Calculated properties

r²SCAN run on Mg3NF3 (Pm-3m) finished: formation energy = -2.81 eV atom⁻¹